DFT results

Formula	Space group	Functional	Remark	Energy of mixing from GaN and GaP in the Fm-3m structure [meV/atom]
Ga<sub>4</sub>P<sub>3</sub>N	No. 221	RPA@r2SCAN	doubtful: the cell and its end members may not have kept one structure	268.0